Calculated properties

At the MACE-MPA-0 (machine-learned potential) level, gamma′-trinickel aluminide shows a formation energy per atom of -0.43 eV atom⁻¹. In the lab, it shows a formation enthalpy of -150.8 kJ/mol (α'). According to GGA-PBEsol, Fe2Co3Ni3 (R-3m) has a formation energy per atom of 0.08 eV atom⁻¹. According to SevenNet-l3i5 (machine-learned potential), SrCd2Sb2 (P-3m1) has a formation energy per atom of -0.51 eV atom⁻¹. According to GGA-PBE, SnGeO2Te2 (Cmmm) has a formation energy per atom of -0.60 eV atom⁻¹. At the r²SCAN+rVV10 level, stannous bromide (SnBr2) (Pnma) shows a formation energy per atom of -1.03 eV atom⁻¹. When it is measured, the formation enthalpy is -266.3 kJ/mol (298 K). At the GGA-PBEsol level, CdAuAlS4 (R3m) shows a formation energy per atom of -0.37 eV atom⁻¹. At the SevenNet-0 (machine-learned potential) level, Sc2BC2 (I4/mmm) shows a formation energy per atom of -0.65 eV atom⁻¹. At the PBE+U level, NiVP2O8 (P21/m) shows a formation energy per atom of -2.41 eV atom⁻¹.